According to HSE06, Ge_Y-Ge_Y in cubic yttrium oxide (charge -1, spin 1/2, on the Y site with 6 O at a mean 2.28 Å and the Y site with 6 O at a mean 2.28 Å, about C1 symmetry, nucleus: Ge with 3 O at 1.78 to 1.87 Å, part of the defect and with the most spin) (remark: this charge is never the stable one) has a germanium-73 quadrupole coupling constant (QCC) of 31.3 MHz, a η_Q of 0.74, a Voronoi spin population of the atom of 0.502 electrons, a l = 0 projected spin population in the atom's PAW sphere of 0.222 electrons, an integrated p spin density inside the atomic PAW sphere of 0.159 electrons and an atomic d spin population ρ_d (PAW sphere) of 0.003 electrons. According to DD-PBE0 on HSE06 geometries, Hf_Al-Ge_Al in corundum (alumina) (charge -1, spin 1/2, about C3 symmetry, nucleus: Ge with 3 O at 2.01 Å, part of the defect and with the most spin) has a germanium-73 quadrupole coupling constant (QCC) of 151 MHz and a Voronoi spin population of the atom of 0.453 electrons. According to PBEsol on HSE06 geometries, Ge_Si-F_C in 4H-silicon carbide (4H polytype, charge 0, spin 1/2, on the hexagonal site of Si and the quasi-cubic site of C, about C1 symmetry, nucleus: Ge with 3 C at 1.95 to 2.06 Å, part of the defect, 3.53 Å from the atom with the most spin) has a germanium-73 quadrupole coupling constant (QCC) of -22.1 MHz and a Voronoi spin population of the atom of 0.010 electrons. According to r2SCAN on HSE06 geometries, Os_Ge in rutile germanium dioxide (charge +1, spin 3/2, about D2h symmetry, nucleus: Ge with 6 O at 1.85 to 1.90 Å, 3.47 Å from the atom with the most spin, mean of 4 alike) (remark: the ground state is unsure) has a germanium-73 quadrupole coupling constant (QCC) of 14.4 MHz and a Voronoi spin population of the atom of 0.003 electrons.